- amorphous Al2O3 with 7.2 OH per nm², reaction O-H* + SiH2Cl2 → O-SiH2Cl* + HCl, 1.11 nm² cell: optB88-vdW//r2SCAN+rVV10 (remark: r2SCAN+rVV10 missed its lab check on barriers; includes a surface proton's move; one patch of a glass that a learned potential made; other bonds change too; the saddle covers only part of the step; the slab has a lower form) activation barrier (from the adsorbed state) 0.20 eV
- Si0.5Ge0.5(100)(2×1) at 1 ML H coverage (one H on each dimer atom), reaction Ge-H* + PH3 → Ge-PH2* + H2, simulation cell cross-section 1.22 nm²: rev-vdW-DF2//r2SCAN+rVV10 (remark: r2SCAN+rVV10 missed its lab check on barriers; one random arrangement of the alloy) activation barrier (from the adsorbed state) 1.95 eV, transition-state energy (relative to the separated reactants) 1.73 eV
- chlorinated monoclinic HfO2(-111) at 2.3 terminal plus 6.9 bridging Cl per nm², etch step *HfCl2 + *O + HF(g) + HF(g) → *HfCl2-F + *O-H + HF(g) (HF splitting its H-F bond over HfCl2 and O, with a second HF as the proton's relay), at a site where one Hf atom starts bonded to O at 1.98, O at 2.03, O at 2.06, O at 2.17, O at 2.31, Cl at 2.42, Cl at 2.73 Å, 1.31 nm² cell: HSE06-D3(BJ)//r2SCAN+rVV10 (remark: not checked against measurements; a higher saddle may lie on the way; includes the strain of a crowded layer) activation barrier (from the adsorbed state) 1.54 eV, transition-state energy (relative to the separated reactants) 0.85 eV, reverse barrier (from the adsorbed products) 0.63 eV
- amorphous SiO2 surface with 1.4 free OH/nm², etch step (*O)3Si(OH) + HCl(g) → (*O)2SiCl(OH) + *OH (HCl breaking the Si-O back bond), Si site, reactant r(Si-O) = 1.62, 1.64, 1.64, 1.66 Å, rupture of the 1.66 Å bond, A_cell = 1.45 nm²: HSE06-D3(BJ)//r2SCAN+rVV10 with a ωB97M-V cluster correction (remark: r2SCAN+rVV10 missed its lab check on barriers; one patch of a glass that a learned potential made; one site of one small amorphous model; other bonds change too; the surface is metastable, as it has a lower form) activation barrier (from the adsorbed state) 1.22 eV, transition-state energy (relative to the separated reactants) 0.81 eV, reverse barrier 2.26 eV, overall barrier (largest rise from any state to a later one) 1.22 eV
- amorphous Si40O40N18C10H14 cell representing SiOCN with 11 at.% H, reaction Si-C + NH3 → Si-NH2 + H-C of one molecule with one Si-C bond, for one representative 1.84 Å Si–C bond, attacked Si coordinated by 1 O and 3 C, leaving C by 2 H and 2 Si, at 105°, 109° and 114° to the breaking bond: r2SCAN on r2SCAN+rVV10 geometries (remark: barely checked against measurements; the glass is a bond-switching model; other bonds change too; probably about 0.2 eV too low, to judge by coupled cluster on molecules; includes the molecule's move from another atom, where it may react more easily) activation barrier (from the molecule's lowest state beside the bond) 3.21 eV
- (2×1)-reconstructed Ge(100) with OH/H-capped dimers (one of each per dimer), every OH on the same side of the row, etch step (*Ge)2(*GeH)Ge(OH) + HF(g) + H2O(g) → (*Ge)2(*GeH)GeF + H2O(g) + H2O(g) (HF replacing OH, with H2O as the proton's relay), at a site where one Ge atom starts bonded to O at 1.80, Ge at 2.44, Ge at 2.45, Ge at 2.51 Å, 1.28 nm² cell: RPBE//r2SCAN+rVV10 (remark: r2SCAN+rVV10 missed its lab check on barriers) activation barrier (from the adsorbed state) 0.50 eV, transition-state energy (relative to the separated reactants) -0.10 eV, reverse barrier (from the adsorbed products) 0.44 eV, overall barrier (largest rise from any state to a later one, desorption included) 0.50 eV
- otherwise H-terminated 4H-SiC(000-1) with bilayer steps, reaction C2H5* → H* + C2H4(g) (β-hydride elimination; the group's β H atom goes to the Si atom that bore the alkyl) at two neighbouring atoms of a step's edge (Si-C2H5 and Si-H), periodic surface cell, 2.62 nm²: r2SCAN+rVV10 (remark: not checked against measurements) activation barrier 3.33 eV, reverse barrier (from the adsorbed products) 2.25 eV
- β-Si3N4(0001) with 6.0 NH2 and 6.0 NH per nm², etch step (*N)2(*NH)Si(SH) + H2O(g) → (*N)2Si(OH)(SH)···*NH2 (H2O adding across the Si-N back bond (to *NH)), 1.50 nm² cell: rev-vdW-DF2//r2SCAN+rVV10 (remark: r2SCAN+rVV10 missed its lab check on barriers) activation barrier (from the adsorbed state) 1.75 eV, transition-state energy (relative to the separated reactants) 1.36 eV, reverse barrier 0.65 eV
- bare Ru(0001) slab, reaction C3H7ClSi* → C3H7* + ClSi* at a full inhibitor layer of trichloro(propyl)silane (bound by Si(nPr)Cl3 → SiC3H7Cl* + 2 Cl*; 1.3 per nm²), simulation cell cross-section 1.57 nm²: RPBE//r2SCAN+rVV10 (remark: r2SCAN+rVV10 missed its lab check on layers' densities and losses; a higher saddle may lie on the way; an unconfirmed saddle) activation barrier 0.62 eV
- H/Si(001)-(2×1), H-covered everywhere but the reaction site, reaction GeH4(g) → GeH3* + H* (dissociative adsorption) at the two atoms of one dimer (bare Si and bare Si), periodic surface cell, 2.36 nm²: HSE06-D3(BJ)//r2SCAN+rVV10 with a ωB97M-V cluster correction (remark: r2SCAN+rVV10 missed its lab check on barriers) activation barrier (from the adsorbed state) 0.41 eV, transition-state energy (relative to the separated reactants) 0.03 eV, reverse barrier 2.60 eV, overall barrier (largest rise from any state to a later one) 0.41 eV
- otherwise clean Si(001)-(2×1) surface, reaction Cl* + H* → HCl(g) (recombinative desorption) at neighbouring atoms of two dimers in one row (Si-Cl and Sn-H), periodic surface cell, 2.36 nm²: HSE06-D3(BJ)//r2SCAN+rVV10 (remark: r2SCAN+rVV10 missed its lab check on barriers; a state with two lone dangling bonds may have a lower, spin-polarized form; the saddle may be that of another motion) activation barrier 1.75 eV, reverse barrier (from the adsorbed products) 0.00 eV, overall barrier (largest rise from any state to a later one, desorption included) 1.83 eV
- a-HfF4, ligand transfer F* + Hacac → acac* + HF, which hands acac to a top Hf atom (originally bonded to 6 F), 1.39 nm^2 surface supercell: RPBE//r2SCAN+rVV10 (remark: r2SCAN+rVV10 missed its lab check on barriers; a higher saddle may lie on the way; one site of one small amorphous model) activation barrier (from the adsorbed state) 0.96 eV, transition-state energy (relative to the separated reactants) 0.49 eV, reverse barrier (from the adsorbed products) 0.11 eV, overall barrier (largest rise from any state to a later one, desorption included) 0.96 eV